DFT results

Experimentally, NiO (Fm-3m) has an ordered moment of 2 μB (rock salt, for Ni). When NiO (nickelous oxide) [Fm3̄m, No. 225] is calculated with HSE06, the largest local moment is 1.68 Bohr magnetons, the μ_0M_s is 0.00 T and the energy of the lowest non-ferromagnetic order relative to the ferromagnetic state is -107 meV per magnetic atom.
When RhVTe₂ [P2₁/m, No. 11] is calculated with r2SCAN+rVV10, the formation enthalpy is -0.39 eV atom⁻¹.
When a (110)-oriented Cu₂Sc₃S₃ surface [I4/mmm, No. 139] is calculated with r2SCAN (remark: perhaps lowered by a distortion), the E_surf is 0.48 J/m^2.
We ran r2SCAN+rVV10 on Al4As2Se3 [Cc] and found that its formation enthalpy is -0.80 eV atom⁻¹.